First-principles data

freestanding Hf<sub>0.5</sub>Zr<sub>0.5</sub>O<sub>2</sub> membrane with (011) faces and 8 cation layers, derived from the polar oIII polymorph (Pca2_1), P ∥ c, alternating Hf/Zr planes, 3 NH<sub>3</sub>(ads)/37 Å² on each face by r2SCAN+rVV10 (remark: not checked against measurements; includes the effect of the field from its faces' net charge) → surface excess stress per side of the slab, parallel to the 5.25 Å cell axis (negative if compressive) -1.88 N/m, excess stress per surface transverse to the 5.25 Å cell edge (positive values tensile) -1.31 N/m, per-face excess shear stress magnitude along the 5.25 Å cell vector 0.01 N/m